Calculated properties

Within r²SCAN, C solute at the (10-13)[1-210] symmetrical tilt grain boundary in hcp Ru (interstitial site of lowest energy, 1 impurity atom per 0.67 nm²) (remark: this method missed its lab check) is found to have a solute segregation energy, referenced to an interstitial site in bulk Ru (negative values favour segregation) of -1.34 eV.

interfacial B at coincident Ru(0001)/TaN(0001) (WC type, N-terminated) (solute on an Ru site, 1.5 Å from the interface, 1.01 nm²/solute, 16:13 matched surface cells, rotated 13.9°, TaN strained by 2.2%/2.2%) was studied in r²SCAN (remark: not checked against measurements; an idealized interface, with no sites tried inside the TaN), where its solute segregation energy, referenced to an interstitial site in bulk Ru (negative values favour segregation) equals -0.42 eV.